| crystal | space group | functional | result |
|---|---|---|---|
| paraelectric hexagonal GaO3Y | - | a calculation of effective masses (r2SCAN on HSE06's structure, without spin-orbit coupling) | mean hole mass 1.41 mₑ; density-of-states mass of the electrons 0.38 mₑ; electron mass in the lightest direction 0.36 mₑ; electron mass in the heaviest direction 0.43 mₑ; electrons' distance to the next band at their edge 1.23 eV; density-of-states mass of the holes 2.08 mₑ |
| AsSbTh | P4/nmm | r²SCAN | volume 26.8 Å³ per atom |
| BaCaTi2O6 | R3 | r2SCAN, of the electrons alone, at long wavelengths | refractive index 2.291; birefringence 0.096 |
| NaLiCu2O4 | P-1 | r2SCAN, of the electrons alone | refractive index 2.372; birefringence 1.266 |